Co5Mo (space group P-62m, no. 189) by MACE-MPA-0 (machine-learned potential) -> volume 11 Å³ per atom
Al5Cu7Zr (space group Cm, no. 8), neutral copper vacancy (VCu) (site 2 of 3), vs. pure elements, 26 atoms/cell by PET-OMat-S (machine-learned potential) -> formation energy 1.3 eV
Mg6Y2Zr (space group P6/mmm) by WC -> lowest optical phonon at the zone centre (negative if imaginary) 84.70 cm⁻¹
InNiSc2 (space group P4/mmm, no. 123) by HSEsol -> density of states within about 0.4 eV of the Fermi level 0.420 states/eV per atom
SbTe5 (space group P2/m, no. 10), neutral tellurium vacancy (VTe) (next to 6 Te), 48-atom supercell, Sb-rich conditions by PET-MAD-S 1.6 (machine-learned potential) -> formation energy 1.0 eV
NbPd2, (010) film, about 10 Å thick, with Ag for the outermost Pd by r²SCAN -> calculated band gap 0.0 eV
YAg8 (space group I4/mmm), (100) surface, 8.8 Å film by PBEsol -> work function 4.4 eV
alpha-Cu3V2O8 (space group P-1), Al substituting for Cu (4-fold site), 1 in 6 by PBEsol -> substitution energy -5.4 eV